HSE06-D3(BJ)//r2SCAN+rVV10 predicts that the reaction N-H* + RuCp2 → N-Ru(C5H5)* + CpH (RuCp2 = bis(cyclopentadienyl)ruthenium) on AlN(0001) fully covered by NH$_{2}$ and NH$_{3}$ in a 3:1 ratio, one per top Al site (cell footprint 1.00 nm²) (remark: r2SCAN+rVV10 missed its lab check on barriers; the polar slab has an unscreened field) has a surface reaction barrier starting from the adsorbed state of 3.82 eV and a ΔE‡ relative to the separated reactants of 3.23 eV. RPBE gives the Ag-vacancy pair (Ag$_\text{W}$–Va$_\text{W}$) in bcc W (in the lowest-energy configuration along its migration path) (remark: the same calculation in PBEsol missed its lab check) a lowest eigenvalue of the elastic dipole tensor (positive for lattice expansion) of -11.5 eV, a P$_{2}$, elastic dipole tensor eigenvalue with P$_{1}$ ≤ P$_{2}$ ≤ P$_{3}$ (positive for expansion) of -6.7 eV and a maximum eigenvalue of the elastic dipole tensor P$_{ij}$ (positive = expansive) of -6.7 eV. rev-vdW-DF2 gives the reaction Mo(N(CH3)2)4* → Mo(N(CH3)2)3* + N(CH3)2* on Mo(111) (remark: this method puts whole depositions too far uphill) a reaction energy relative to isolated adsorbed species, without coadsorbate interactions of -3.11 eV. ωB97X-D3(BJ) predicts that the gas-phase Pt(CH$_{3}$)$_{2}$ + CH$_{3}$CH$_{2}$I → Pt(C$_{2}$H$_{5}$)(CH$_{3}$)$_{2}$I oxidative addition transition state (on the S = 0 spin surface) has a magnitude of the imaginary wavenumber of 68 cm-1, a length of the additional Pt-H bond between the two reactants of 1.84 Å, a Pt–H Mayer BO (additional inter-reactant bond) of 0.24 and a sum of Hirshfeld atomic charges Σq over the fragment from reactant 1 of -0.03 e. transition-state theory on rev-vdW-DF2//r2SCAN+rVV10 predicts that the reaction Ru(tmm)(CO)3 → Ru(tmm)(CO)2* + CO* (Ru(tmm)(CO)3 = tricarbonyl(trimethylenemethane)ruthenium) at a full inhibitor layer of bis(dimethylamino)dimethylsilane (bound by SiMe2(NMe2)2 → SiC6H17N2* + ½ H2; 1.9 per nm²) on Ru (0001), bare (A = 1.57 nm², P = 10 Pa) (remark: not checked against measurements; from a constrained structure, not a true saddle; the inhibitors move aside, over an unknown barrier; the top may be a constrained point on the way into the layer; with estimated vibrations) has a log10 of the net rate per site in s⁻¹ at 150 °C, ignoring competing reactions of -15.6, a log10 of the net rate per site in s⁻¹ at 250 °C, ignoring competing reactions of -12.9 and a log10 of the net rate per site in s⁻¹ at 350 °C, ignoring competing reactions of -11.1. r2SCAN gives interstitial B (B$_\text{i}$) in monoclinic HfO$_{2}$ (spin state with total moment 1 μB for defect charge 0 and 0 μB for defect charge -1) (remark: one charge is never the lowest (negative U); one vibration describes it poorly; such barriers missed their lab check, and real ones can be far lower) a ΔE$_{b}$ for electron capture, q = 0 (classical, from potential energy curves along the configuration coordinate) of 0.13 eV and an electron capture barrier from Marcus theory (initial charge state 0) of 0.07 eV. PBEsol on r2SCAN+rVV10 geometries predicts that an anatase cell of 8 TiO$_{2}$ units in which indium replaces 2 of the titanium atoms and chlorine replaces 2 of the oxygen atoms (most stable configuration found, fully relaxed cell, Cm symmetry, parent anatase axes a ≤ b) (remark: not checked against measurements; the anatase cell is probably only metastable) has an average Born effective charge of O along the a axis of -2.87 e, an avg. O Born effective charge (BEC, bb component) of -2.18 e, an average dynamical effective charge of oxygen in the c direction of -2.54 e, an average Born effective charge of Cl along the a axis of -0.53 e, an avg. Cl Born effective charge (BEC, bb component) of -1.64 e and an average dynamical effective charge of chlorine in the c direction of -1.20 e. r2SCAN+rVV10 gives tetrakis(dimethylamido)molybdenum adsorbed on a full inhibitor layer of acetic acid (bound by AcOH → C2H3O2* + ½ H2; 5.6 per nm²) on bare TiN(100) (1.78 nm² cell) (remark: its electronic state is in doubt) a d$_{min}$(H_molecule–H_inhibitor) of 2.25 Å, a precursor Mo height above the top non-hydrogen atom of the undisturbed layer of 3.4 Å and a total Bader charge of the adsorbed molecule of 0.16 e. transition-state theory on HSE06-D3(BJ)//r2SCAN+rVV10 gives the reaction Mo(CO)6 → Mo(CO)5* + CO at a full inhibitor layer of (dimethylamino)dimethyl(octyl)silane (bound by SiMe2(nOct)(NMe2) + H* → SiC10H23* + C2H7N; 2.7 per nm²), less one molecule per cell, on OH-terminated amorphous Al$_{2}$O$_{3}$ (7.2 OH nm⁻²) (A = 1.11 nm², P = 10 Pa) (remark: not checked against measurements; an unconfirmed saddle; one patch of a glass that a learned potential made; the slab has a lower form; with estimated vibrations) an Arrhenius E$_{a}$ of the reaction from the adsorbed state at 250 °C of 1.87 eV, a log10[k(250 °C)/s⁻¹] for the adsorbed precursor state reacting of -5.8, a log10 of the backward rate constant (s⁻¹) at 250 °C of 6.6 and a log10 of the reactive sticking coefficient at 250 °C of -17.3. optB86b-vdW on r2SCAN geometries predicts that Mn diffusing by the vacancy mechanism in CuAl$_{2}$ (I4/mcm) (occupying the Al lattice site, associated with a missing Al atom) (remark: the same calculation in r2SCAN missed its lab check; an upper bound) has a Q at fixed vacancy concentration of 0.56 eV. HISS + transition-state theory with a kT/h prefactor predicts that a Ga dangling bond (backed by two As and one O) near the interface of Al2O3 on cation-terminated In0.5Ga0.5As(001) (0.5 Å into the In0.5Ga0.5As from interface 2, the lower cation-terminated (001) face of In0.5Ga0.5As against Al2O3, total charge +1, reaction: Ga-H → bare Ga + H in a nearby bond) (remark: one path at one site in one model; the bonds that change differ from those named; an end point may not be fully relaxed; the products have a lower arrangement; not checked against measurements) has a common logarithm of the zero-point-corrected back-reaction rate in s⁻¹ at 125 °C of 8.9 and a common logarithm of the zero-point-corrected back-reaction rate in s⁻¹ at 400 °C of 10.8. r2SCAN ΔSCF on r2SCAN+rVV10 geometries predicts that an O atom (in a molecule with no bond to the surface; bonded to C; one of 2 alike) of intact adsorbed RuCpEt(CO)2 on amorphous SiO2 with 4.1 OH per nm² (coverage 0.69 per nm²) (remark: its lab check passed, but had no case like this; one small patch, and a learned potential made the glass; the surface is metastable, as it has a lower form) has an O 1s BE (vs. E$_{vac}$ of the adsorbate-free surface, one-point calibration to experiment) of 538.24 eV, an O 1s BE shift from the substrate signal of 0.04 eV, an initial-state term of ΔE$_{B}$(O 1s) relative to the substrate line of 0.88 eV and a final-state contribution to the O 1s core-level shift relative to the substrate peak of -0.84 eV. HSE06-D3(BJ)//r2SCAN+rVV10 with a ωB97M-V cluster correction predicts that the reaction Si-H* + Ru(EtCp)2 → Si-Ru(EtCp)* + EtCpH (Ru(EtCp)2 = bis(ethylcyclopentadienyl)ruthenium) on 4H-SiC(0001), with one H on each top Si atom (0.98 nm² cell) (remark: not checked against measurements; on the hexagonally stacked one of this polytype's two terraces) has a reaction energy from the separated reactants to the separated products of 1.52 eV. HSE06 on r2SCAN geometries gives a Zn atom (bonded to 4 O; to 5 O without the defect; 3.45 Å from the defect) at interstitial H (charge +1; as a hydroxyl; nearest metals Ga at 2.4 Å, Ga at 2.5 Å, Zn at 2.7 Å, Ga at 3.0 Å and Ga at 3.1 Å) in amorphous InGaZnO4 (remark: such values missed their lab check; a learned potential made the glass) a ⁶⁷Zn quadrupolar coupling constant C_Q of 23.0 MHz. HSE06 on r2SCAN geometries predicts that a Ga atom (bonded to 4 O; 3.74 Å from the defect) at an O vacancy holding one H (charge -1; as H on metal; the missing O was bonded to 2 Ga and 2 Zn; nearest metals Ga at 1.1 Å, Ga at 1.7 Å, Zn at 2.5 Å, Ga at 3.2 Å and Zn at 3.4 Å) in amorphous Ga-Zn-O with Ga:Zn = 2:1 (remark: such values missed their lab check; a learned potential made the glass; metals trap two of the electrons, and in HSE06 such forms are almost never as stable as charge +1; includes a lasting rearrangement of the glass) has a quadrupole interaction constant C_Q of the ⁷¹Ga nucleus of -19.6 MHz. RPBE//rev-vdW-DF2 predicts that the reaction NbCl5* + H* → NbCl4* + HCl* on Si-terminated NbSi2(10-12) (remark: a lower path, on which other bonds change too, may exist) has an activation energy relative to the separately adsorbed reactants of 2.25 eV. r2SCAN-D4//PBE0-D3(BJ) predicts that the gas-phase reaction NbO(OtBu)3 → NbO(OtBu)2 + OtBu (remark: not checked against measurements) has a bond dissociation energy at 298 K (as an enthalpy) of 451.6 kJ mol⁻¹. PBEsol predicts that a single molybdenum adatom on Cu(111) whose surface layer is a quarter Zr (remark: not checked against measurements; the added element's arrangement is assumed) has a lowest-barrier direction's hop activation energy of 0.063 eV. CCSD(T)//PBE0-D3(BJ) gives the gas-phase reaction GaH2(iPr) → GaH3 + propene (remark: the same calculation in ωB97M-V missed its lab check) a one-step enthalpic barrier at 298 K of 131.9 kJ mol⁻¹. r2SCAN predicts that C at the In position (C$_\text{In}$) in wurtzite InN has a d$_{min}$(C–N), q = +1 of 1.41 Å and an off-center distance of the C dopant, charge state +1 of 0.65 Å. r2SCAN-D4//ωB97X-D3(BJ) gives dissociative electron attachment to gas-phase HfCl$_{3}$(NiPr$_{2}$) yielding Cl⁻ and HfCl$_{2}$(NiPr$_{2}$) (remark: not checked against measurements) a thermodynamic threshold energy at 0 K of 1.81 eV. rev-vdW-DF2 gives Al–ligand bond cleavage on Al-terminated Al$_{3}$Ti(110) (Al(N(CH$_{3}$)$_{2}$)I* → AlI* + N(CH$_{3}$)$_{2}$*) (remark: this method puts whole depositions too far uphill) a reaction energy relative to isolated adsorbed species, without coadsorbate interactions of 0.47 eV. LDA predicts that polar orthorhombic (Pca21) Hf0.5Zr0.5O2 with Y on 6.25% of the cation sites and compensating vacancies on 1.56% of the O sites ((111) film at +1% biaxial strain, one quasi-random Hf15Zr15Y2O63 cell) (remark: not checked against measurements) has a calculated energy gap (counting any defect levels) of 3.38 eV. a mean-field microkinetic model on rev-vdW-DF2 (worse than guessing on published processes) predicts that thermal ALD of Rh on Rh(111) from Rh(acac)(CO)2, then B2H6 (doses: 10 Pa for 2 s then 100 Pa for 10 s, with 5 s purges, acac: acetylacetonate) (remark: this model missed its lab check; the model has no sink for the precursor's carbon, so any that stays limits growth; saturation is unsure, as dense layers rebuild the surface; no growth of Rh, with solid B favoured; that may be false, as this functional puts deposition too far uphill) has a net Rh deposition per ALD cycle at 200 °C of 0.034 atoms/nm².